Computed values

formula, case, method, remark, C_Q (e²qQ/h) of ⁷¹Ga [MHz]
low-density amorphous structure of InGaZnO4 at 5.53 grams per cubic centimetre, "Ga atom (bonded to 4 O at 1.83 to 1.88 Å), non-defective cell, melt-quench realization 5", LAK on r2SCAN geometries, such values missed their lab check; a learned potential made the glass, 13.5